{"formula": "interstitial F in a stack of monoclinic HfO2(010) between TiN(001) electrodes with 3.7 more O per nm²", "case": "2.3 Å inside the electrode from interface 1, 9.4×10¹³ per cm²", "xc": "LAK", "remark": "one site in one model; the defect moves or rebonds away from this site; not checked against measurements", "formation energy at the metal gate Fermi level, chemical potential from F2 molecules [eV]": 1.64}
{"formula": "La-for-Ru substitution in a stack of amorphous Al2O3 between Ru(0001) electrodes", "case": "outermost electrode layer at interface 1, site coordinated by 1 O + 9 Ru, 10.5×10¹³ cm⁻²", "xc": "PBEsol", "remark": "one site in one model; not checked against measurements", "ΔEf at the electrode Fermi energy (reference states: dhcp-La, hcp-Ru) [eV]": -0.86}